{"compound": "NaBH4 (sodium tetrahydridoborate)", "space_group": "P4_2/nmc", "system": "(001) surface plane, 11.6 Å film", "method": "DFT-HSE06", "IP [eV]": 7.74}
{"compound": "Sc2Pt2Ga3Al", "space_group": "Cm", "method": "SevenNet-0 (machine-learned potential)", "average volume per atom [A^3/atom]": 17.4}
{"compound": "Bi3SeS3", "space_group": "P2_1/m", "method": "DFT (LDA)", "electronic density of states near the Fermi level (within about 0.4 eV) [states/eV per atom]": 0.331}
{"compound": "ordered SrGaTa0.5Nb0.5O5", "space_group": "P-1", "method": "DFT-HSE06", "median optical excitation energy [eV]": 10.48, "mixing energy relative to SrGaTaO5 and SrGaNbO5 in the C2/c structure [meV atom⁻¹]": 0.104}
{"compound": "HfIrRhSn", "space_group": "I-4m2", "method": "DFT (LDA)", "remark": "doubtful: the average over energy may be far from the value at the Fermi level itself, and can even change the other way", "electronic density of states near the Fermi level (within about 0.4 eV) [states/eV per atom]": 0.473}
{"compound": "V5GaGe2", "space_group": "I4/mcm", "method": "PET-MAD-S 1.6 (machine-learned potential)", "bulk modulus B [GPa]": 167}
{"compound": "In4GaAl2As7", "space_group": "R3m", "system": "neutral In vacancy (site 3 of 4), 42-atom cell, from the pure elements", "method": "DFT-HSE06", "remark": "doubtful: it includes the strain energy of another functional's geometry", "energy of formation [eV]": 3.90}
{"compound": "Ba2ZnAl7", "space_group": "P-4m2", "system": "Sr substituting for Ba, 1 in 8", "method": "r2SCAN+D3(BJ)+SOC", "electronic density of states near the Fermi level (within about 0.4 eV) [states/eV per atom]": 0.270}
{"compound": "MnPbTeO6", "space_group": "P312", "method": "DFT-r2SCAN", "remark": "not the ground state", "magnetic moment [μB per atom]": 0.33}
{"compound": "YCu2Ga2", "space_group": "P4/nmm", "system": "(100) surface, 4.0 Å film", "method": "DFT-r2SCAN", "electron work function [eV]": 4.15}
{"compound": "Rb2Li4Ac2BiSb3", "space_group": "Cm", "method": "DFT-r2SCAN", "transverse sound velocity v_t of the polycrystalline aggregate [km/s]": 1.958, "elastic Debye temperature θ_D [K]": 201.0}
{"compound": "FePS", "space_group": "P2_1/c", "system": "point defect Si_P, 12.5% Si", "method": "PBEsol+DMFT", "max. long-lived d moment (PM state) [μB]": 0.651, "max. d-shell μ_inst [μB]": 1.767}